Simulation summary

CH2C(CH2)NH2* → CH2C(CH)NH2* + H* on the Mo/N-terminated β-Mo2N(001) surface by harmonic transition-state theory on r2SCAN+rVV10//rev-vdW-DF2 (remark: the same calculation in rev-vdW-DF2 missed its lab check on barriers; the program warned about an electronic state) -> log10 of the forward rate constant in s⁻¹ at 200 °C 8.4, log10 of the forward rate constant in s⁻¹ at 300 °C 9.1, log10 of the forward rate constant in s⁻¹ at 400 °C 9.7, log10 of the reverse rate constant in s⁻¹ at 300 °C, per site at unit coverages 6.3
AlN(10-10) (clean surface), C atom (bonded to 3 H and N; one of 2 alike) of intact adsorbed SiMe3(NMe2), 1.08 nm⁻² coverage by r2SCAN+rVV10 (remark: at best metastable, as a reacted form is lower) -> interatomic distance between bonded C and H atoms 1.09 angstrom, interatomic distance between bonded C and N atoms 1.49 angstrom, z coordinate relative to the highest non-hydrogen atom of the slab without adsorbate 2.5 angstrom
beta-Si3N4, C interstitial, spin magnetic moments of 1 and 0 μB in charge states -1 and -2, respectively, metastable in charge state -1 by DD-r2SCAN (remark: such values missed their lab check) -> luminescence band width at 0 K for capture of an electron by the defect with charge -1 0.44 eV, emission FWHM at 0 K for hole capture in charge state -2 0.64 eV
gas-phase ligand exchange between RhCl(CO)2 and AlH3 to form RhH(CO)2 and AlH2Cl by ωB97X-D3(BJ) -> length of the new rhodium–hydrogen bond in the first reaction product 1.52 angstrom, Mayer bond index for the Rh-H bond formed in the first product 0.92, Hirshfeld stockholder charge on the first product's rhodium atom 0.08 e, length of the newly formed Al–Cl bond in the second product 2.10 angstrom, Mayer bond order of the new Al-Cl bond in the second product 1.18, q_Hirshfeld(Al) in product 2 0.52 e
monoclinic HfO2 (space group P21/c), substitutional Cu on the Hf site, spin magnetic moments of 2 and 1 μB in charge states -1 and -2, respectively, metastable in charge state -1 by DD-r2SCAN (remark: such values missed their lab check) -> E_rel (q = -1, from the q = -2 geometry) 1.27 eV, Huang–Rhys factor on the q = -1 potential energy surface, starting from the q = -2 structure 40, effective vibrational quantum ħΩ at charge -1 along the generalized coordinate Q between charge states -1 and -2 27 meV, E_rel (q = -2, from the q = -1 geometry) 1.48 eV, Huang–Rhys factor on the q = -2 potential energy surface, starting from the q = -1 structure 44, effective vibrational quantum ħΩ at charge -2 along the generalized coordinate Q between charge states -1 and -2 29 meV
the fcc Rh(111) / 4 atomic planes of fcc Ir(111) / fcc Rh(111) junction, listed from the bottom up, strained by up to 0.8%, close-packed rows parallel, the two leads aligned by r2SCAN + Landauer transport (remark: this method missed its lab check on sharp joins of pure metals; an idealized interface; it has moments that may be an artifact; a lower structure may exist) -> RA 0.0844 fΩ m², average probability of electron reflection 15.7 %, areal Landauer conductance 1.856 ×10¹⁵ S/m²
extra Ga atom in porous OSG (SiCOH) with CH3:Si = 2:3, +1 charge state, Fermi level at the middle of the gap, averaged over supercells using the most stable site in each by r2SCAN+rVV10 on r2SCAN geometries (remark: not checked against measurements; the glass is a bond-switching model) -> solution energy referenced to bulk Ga 1.44 eV, insertion energy relative to an isolated Ga atom -1.60 eV
orthorhombic Hf0.5Zr0.5O2 MIM structure (W(001) electrodes, O excess of 6.0 atoms/nm²), O atom (bonded to 1 Hf at 2.09 Å and 2 W at 2.09 to 2.14 Å; 1.4 Å outside the electrode's outer plane that the polarization points away from) in a stack by PBEsol ΔSCF on r2SCAN geometries (remark: atoms' shifts narrowly missed their lab check; one small model of the interface; the stack has a lower, rebuilt form; the oxide's binding energies are probably too high) -> XPS binding energy of O 1s with respect to the Fermi level, calibrated to a single experimental line 530.51 eV
Al(C2H5)3Cl* → Al(C2H5)3* + Cl* on Al/Rh-terminated RhAl(110) by harmonic transition-state theory on optB88-vdW//rev-vdW-DF2 (remark: the same calculation in rev-vdW-DF2 missed its lab check on barriers; the barrier may be too low, as DFT didn't follow the whole path) -> log10 of the forward rate constant in s⁻¹ at 200 °C 10.4, log10 of the forward rate constant in s⁻¹ at 300 °C 10.9, log10 of the forward rate constant in s⁻¹ at 400 °C 11.2, log10 of the reverse rate constant in s⁻¹ at 300 °C, per site at unit coverages 7.1
loss of Br⁻ from VOBr on gas-phase electron attachment to leave neutral VO by ωB97M-V//ωB97X-D3(BJ) (remark: not checked against measurements) -> thermochemical threshold Eth(0 K) 0.60 eV
KAg2 (space group P63/mmc), r2SCAN structure by PBEsol + Boltzmann transport with a constant mean free path (remark: not checked against measurements) -> relative resistivity change in a transverse magnetic field (orbital effect, averaged over three axes, B times mean free path of 100 T nm) 1.0 %, relative resistivity change in a transverse magnetic field (orbital effect, averaged over three axes, B times mean free path of 1000 T nm) 35 %, ordinary (orbital) longitudinal magnetoresistance averaged over three axes at a field–mean-free-path product of 100 T nm 0.32 %, ordinary (orbital) longitudinal magnetoresistance averaged over three axes at a field–mean-free-path product of 1000 T nm 8.6 %
clean Mo(110) surface, surface Mo atom (bonded to 10 Mo, and to Cl of the adsorbate; level with the adsorbate-free surface's top heavy atom; one of 2 alike) beside the adsorbed product of the step HfCl4 → HfCl3* + Cl*, 0.89 nm⁻² coverage by r2SCAN+rVV10 (remark: the product may have lower forms) -> Mo-Mo bond length (min) 2.66 angstrom, longest Mo-Mo bond distance 3.14 angstrom, Mo(surface)-Cl(adsorbate) bond distance 2.56 angstrom
Pd5AgP (space group P4/mmm) by RPBE -> unit-cell edge length a 3.9978 angstrom, length of lattice vector c 7.0477 angstrom
wurtzite-type AlN with magnesium substituted on 25% and tantalum on 12.5% of the cation sites, (0001) film, +2% biaxial strain, one Al30Mg12Ta6N48 SQS by r²SCAN (remark: not checked against measurements) -> c-axis longitudinal acoustic velocity with piezoelectric stiffening 7.52 km/s
hydroxylated m-ZrO2(-111) (4.5 bridging OH nm⁻²) after exchange of 0.8 OH nm⁻² for F, cell area 1.33 nm² by r2SCAN+rVV10 -> mean atoms-in-molecules (AIM) charge by Bader partitioning for added F with Zr coordination number 1 -0.75 e, r(F-Zr), average bond length for added F atoms bonded to 1 Zr 1.977 angstrom
gas-phase reaction Al(NEt2)3 + H2O → Al(NEt2)2(OH) + HNEt2 by transition-state theory on r2SCAN-D4//PBE0-D3(BJ) (remark: not checked against measurements; the saddle lies below the separated products; the reactants first form a complex; the barrier from the reactants' complex may be much higher; at the collision or kT/h limit) -> decadic logarithm of the rate per molecule (s⁻¹) at T = 300 °C with 100 Pa of the co-reactant 6.9